First-principles data

Crystal  System  Functional  Remark  Stable defect charge at EF − EV = 0, with EV that of a-In3GaZn2O8 [e]  Stable charge state with the Fermi level at the conduction band minimum of a-In3GaZn2O8 [e]
an O vacancy with added 2 H near the interface of amorphous Al2O3 on amorphous In3GaZn2O8  5.2 Å into the amorphous Al2O3 from interface 1  TASK  one site in one model; shallow levels aren't counted; the passivant doesn't stay bonded at the defect  4  2
near-interface O vacancy with 2 N substituted for 2 O beside it, for amorphous HfO2 on amorphous In3GaZn2O8  distance from interface 1 into the amorphous In3GaZn2O8: 0.5 Å  HSE06  one site in one model; shallow levels aren't counted; the defect moves or rebonds away from this site; a nearby site is lower; a lower state of another sort isn't counted  4  0.00